When a Sb atom (in C6H19N3Sb; bonded to 3 N, and to O of the surface) of reacted Sb(NMe2)3 (turned into C6H19N3Sb (with H from the slab, on O)) on silanol-terminated SiO2 (α-cristobalite, (101) face) with 4.9 single ≡Si–OH sites per nm² (coverage 0.61 per nm²) is calculated with r²SCAN ΔSCF on r²SCAN+rVV10 geometries (remark: not checked against measurements; other products may be lower), the initial-state part of the Sb 3d5/2 shift (relative to Sb bonded to 3 N in gaseous Sb(NMe2)3) is 1.21 eV.